DFT results

Mg4K3CsF12 (space group Cmcm) by r2SCAN+rVV10 -> bulk elastic modulus 69 GPa
BeIr4Fe2Mg (1 1 4) (space group I41/amd) by r2SCAN meta-GGA -> work function φ 4.4 eV
zinc oxide (ZnO) (space group Pmmn) by DD-r2SCANH with spin-orbit coupling -> calculated band gap Eg 3.4 eV [expt.: ZnO (wurtzite, P63mc): band gap 3.2 eV]
Al23GdGeSi5O48 (space group Pm) by r2SCAN meta-GGA -> decomposition energy (negative if stable) 74 meV per atom
zirconium(IV) nitride (Zr3N4) (space group P21/m) by r2SCAN meta-GGA -> enthalpy of formation -1.7 eV per atom
Cu4Ga3AlTe8 (space group C2), interstitial H by r2SCAN+rVV10, against HSE06's band edges -> deepest defect transition level, from the nearer of the VBM and CBM 0.51 eV, donor CTL below the CB minimum 0.96 eV, EA − EV 0.51 eV, defect formation energy of interstitial hydrogen in the +1 charge state for EF at the top of the valence band 1.52 eV
Hf2NiGd4O12 (space group P1) by r2SCAN meta-GGA -> modulus of rigidity (G) 84 GPa, Young's modulus (Y) 218 GPa
SnAu2BaS4 (space group C2221) by r2SCAN meta-GGA -> volume per atom 26 Å^3/atom